Calculated properties

PBEsol (partly with r²SCAN force constants) + T-matrix and Boltzmann transport run on 4H-SiC (P63mc), Mg on Si's site, 4H polytype, quasi-cubic (k) Si site, charge -2, no free-carrier scattering, averaged over directions (remark: the same calculation in r2SCAN missed its lab check on dopants that give free carriers; the defect's scattering is probably a little low) finished: lattice thermal conductivity at 300 K (1e17 defects/cm³) = 425 W/(m K), lattice thermal conductivity at 300 K (1e18 defects/cm³) = 422 W/(m K), lattice thermal conductivity at 300 K (1e19 defects/cm³) = 396 W/(m K), lattice thermal conductivity at 300 K (1e20 defects/cm³) = 290 W/(m K), lattice thermal conductivity at 300 K (1e21 defects/cm³) = 144 W/(m K)